- anatase TiO2(001) ALD starting surface with 4.7 terminal hydroxyls (OH) per nm², reaction O-Ti(NMe2)3* → O-TiH(NMe2)2* + MeN=CH2 (β-hydride elimination; following O-H* + Ti(NMe2)4 → O-Ti(NMe2)3* + HNMe2; the grafted Ti is bonded to one O of the surface), lateral cell area of 1.28 nm²: r2SCAN+rVV10 (remark: the starting surface has a lower form) d(Ti-H) of the new bond, product 1.73 Å